Computed values

[r2SCAN] Y on Hf's site in a stack of monoclinic HfO2(010) between TiN(001) electrodes with 7.5 more O per nm², 3.1 Å from the electrode's outer plane at interface 1, in the monoclinic HfO2, at a site bonded to 7 O, 9.4×10¹³ per cm² (remark: one site in one model): number of electrons transferred from the defect to the electrode (Bader) = -0.31, Y–O bond length, the shortest bond of the Y atom = 2.180 Å, Bader effective charge of the Y atom (negative = electrons gained) = 2.22 e
[r2SCAN] C substituting for O in a stack of amorphous ZrO2 sandwiched between TiN(001) electrodes, with 5.2 nm⁻² of excess O, N = 8.6×10¹³ cm⁻², 1.0 Å from the electrode's outermost plane at interface 1, site with 1 Ti and 2 Zr bonds (remark: one site in one model; the defect moves or rebonds away from this site; includes another atom's leaving its site): number of electrons transferred from the defect to the electrode (Bader) = 0.21, C–N bond length, the shortest bond of the C atom = 1.360 Å, Bader effective charge of the C atom (negative = electrons gained) = -0.56 e